Simulation summary

HSE06 predicts that LaGa2Cu3O6 (C2/m, monoclinic) has a mean distance from La to its 6 nearest neighbours of 2.398 Å and a mean distance from Ga to its 6 nearest neighbours of 2.030 Å.

LDA gives NaTaOCl4 (C2, monoclinic) a mean electron effective mass of 0.88 m_e.

v2-sregTM gives Ti2ZrS4Se2 (P3m1) (+1% biaxial strain in the (0001) plane) (remark: doubtful: the gap is so narrow that the bands may be crossed or inverted) a calculated band gap of 0.11 eV.

PET-OMat-S (machine-learned potential) gives ScNiF6 (R-3) (at 6 GPa) a lowest optical phonon at the zone centre (negative if imaginary) of 142.6 cm⁻¹.

SevenNet-l3i5 (machine-learned potential) predicts that LaPtBi2 (P4/nmm, tetragonal) has a bulk modulus of 58 GPa.

WC predicts that AlBN2 (P-4m2) (at 10 GPa) has a calculated smallest direct gap of 2.993 eV.

PBEsol+SOC gives TaRuIrAl (Pmmm, orthorhombic) a density of states within about 0.2 eV of the Fermi level of 0.495 states/eV per atom.

GGA-PBEsol predicts that Sc4TiVPd6 (C2/m, monoclinic) (remark: without LO-TO splitting) has a highest zone-center phonon frequency of 251 cm-1.

HSE06 gives HfNb3O6 (R-3) a volume of 13.9 Å³/atom.

MS-B86bl gives CaCo2As2 (P-3m1, trigonal) a volume of 17.6 Å³/atom.

HSE12s gives W2P3 (P-6m2) a calculated band gap of 0.00 eV.

PET-OMat-S (machine-learned potential) gives Mg2MnHf3Ir6 (Immm) a formation energy of -0.75 eV/atom.

PET-OMat-S (machine-learned potential) gives Al2GaN2As (P3m1, trigonal) an elastic constant C44 of 48.44 GPa, a Poisson's ratio (Hill average) of 0.323, a Vickers hardness (empirical estimate) of 7.040 GPa, a longitudinal speed of sound in a polycrystal of 6.343 km/s, a transverse speed of sound in a polycrystal of 3.244 km/s and an elastic Debye temperature of 447.2 K.

MACE-MPA-0 (machine-learned potential) gives Cu2CdSiS3Se (Cm, monoclinic) (remark: without LO-TO splitting) a highest zone-center phonon frequency of 449 cm-1.

MACE-MPA-0 (machine-learned potential) predicts that LaYTl2S4 (P2/m) has a volume of 28.3 Å³/atom.

r²SCAN gives Na2YAgBr6 (R3, rhombohedral) an elastic constant C44 of 4.66 GPa, a highest zone-centre vibration of the computed cell of 204.8 cm⁻¹, a Poisson's ratio (Hill average) of 0.294, a longitudinal speed of sound in a polycrystal of 2.365 km/s, a transverse speed of sound in a polycrystal of 1.277 km/s and an elastic Debye temperature of 134.6 K.